Calculated properties

tantalum diboride (TaB2) [P6/mmm], Co diffusion via vacancies, substituting for Ta, as a complex with a vacant Ta site by PBEsol on r²SCAN geometries (remark: the same calculation in r2SCAN missed its lab check; an upper bound) => Q at fixed vacancy concentration 5.06 eV
Pt [Fm-3m], in shear on (001) along [110], other stresses relaxed by PBEsol (remark: sensitive to the electronic smearing; past the first instability in r2SCAN) => true shear stress at a shear strain of 7% 4.34 GPa, true shear stress at a shear strain of 10.5% 5.45 GPa, true shear stress at a shear strain of 14% 6.01 GPa, true shear stress at a shear strain of 15.8% 6.14 GPa, true shear stress at a shear strain of 17.5% 6.12 GPa, true shear stress at a shear strain of 19.2% 5.98 GPa
wurtzite GaN with Mg on 16.7% of the cation sites and Ti on 16.7% of the cation sites, stress-free, one quasi-random Ga32Mg8Ti8N48 cell by HSE06 (remark: not checked against measurements) => √(C33^D/ρ) 7.69 km/s
gas-phase reaction TaF5 + N2H4 → Ta(NH2NH)F4 + HF by PW6B95-D3(BJ)//ωB97X-D3(BJ) (remark: the same calculation in ωB97M-V missed its lab check on activation energies; the saddle lies below the separated products) => singlet TS enthalpy relative to isolated reactants (T = 298 K) 12.5 kJ mol⁻¹
Ga and Lu co-doped wurtzite AlN (12.5% and 12.5% of cation sites, respectively), stress-free, Al36Ga6Lu6N48 SQS supercell, one configuration by r²SCAN+rVV10 => √(C33^D/ρ) 8.41 km/s
hydroxylated (101) surface of α-cristobalite SiO2, 4.9 OH nm⁻², all single silanols, reaction Hf-O-H* + ZrCl4 → Hf-O-ZrCl3* + HCl (next cycle's ligand exchange; following O-H* + HfCl4 → O-HfCl3* + HCl and then O-HfCl3* + H2O → O-HfCl2(OH)* + HCl and then O-HfCl2(OH)* + H2O → O-HfCl(OH)2* + HCl and then O-HfCl(OH)2* + H2O → O-Hf(OH)3* + HCl; the grafted Hf is bonded to one O and one OH of the surface), in-plane supercell area 1.63 nm² by HSE06-D3(BJ)//r²SCAN+rVV10 (remark: not checked against measurements) => net reaction energy including product desorption, from separated reactants to separated products -0.59 eV, reaction energy ΔE, separated reactants → separated products, at the most favorable site found -0.75 eV, ΔE_rxn from the separated reactants to the adsorbed products, prior to desorption -0.82 eV, desorption energy of the gas-phase product 0.23 eV
SiO2 on Si(001), Si atom (bonded to 4 O at 1.57 to 1.66 Å; bonded to the added O; 3.2 Å into the amorphous SiO2 from the interface) at a Si dangling bond (backed by three O) with added O (charge -1; 3.0 Å into the amorphous SiO2 from the interface) in a stack by HSE06 ΔSCF (remark: atoms' shifts narrowly missed their lab check; one small model of the interface; a bond of the stack has broken; the frozen core made Si's shifts 12% too large in test molecules) => Si 2p binding energy shift with respect to the same atom without the defect -0.81 eV
HfO2 in non-crystalline form, one Kr atom by r²SCAN on r²SCAN+rVV10 geometries (remark: not checked against measurements; a learned potential made the glass) => insertion energy at the most favorable site (from the gas phase, negative when bound, median across 5 cells) 2.66 eV